We ran HSE06 on r²SCAN geometries on an In atom (bonded to 5 O; 3.64 Å from the defect) at interstitial H (charge -1; as H on metal; nearest metals In at 1.8 Å, Ga at 2.5 Å, Zn at 2.7 Å, In at 3.0 Å and Ga at 3.1 Å) in amorphous mixed oxide of indium, gallium and zinc in the atomic proportions 3:2:1 (remark: such values missed their lab check, which had only other elements; a learned potential made the glass; usually not the lowest form at this charge) and found that its QCC C_Q for In-115 is 205 MHz.
We ran LAK on r²SCAN geometries on an In atom (bonded to 6 O at 2.03 to 2.60 Å) in glassy In2O3 (non-defective cell, melt-quench realization 5) (remark: such values missed their lab check, which had only other elements; a learned potential made the glass) and found that its QCC C_Q for In-115 is -344 MHz.
When an In atom (bonded to 6 O at 2.12 to 2.28 Å) in amorphous indium zinc oxide with an atomic In:Zn ratio of 5:1 (non-defective cell, melt-quench realization 5) is calculated with r²SCAN with semicore states (remark: such values missed their lab check, which had only other elements; a learned potential made the glass), the QCC C_Q for In-115 is 178 MHz.
When an In atom (bonded to 6 O at 2.13 to 2.26 Å) in amorphous indium zinc oxide with an atomic In:Zn ratio of 2:1 (non-defective cell, melt-quench realization 3) is calculated with r²SCAN with semicore states (remark: such values missed their lab check, which had only other elements; a learned potential made the glass; the sign means little, as η is near 1), the QCC C_Q for In-115 is 107 MHz.